First-principles data

compound; symmetry; functional; remark; magnetization M [Bohr magnetons per atom]
BaCs₂O₆Te₂; R3̄m; r²SCAN; -; 0.0
AlO₄Ru; P2₁/c; r²SCAN; -; 0.0
Ce₆O₁₂W; R3̄; r²SCAN; the magnetic order is undecided; 0.3
LiAcBi; P-6m2; GGA-PBEsol; -; 0.3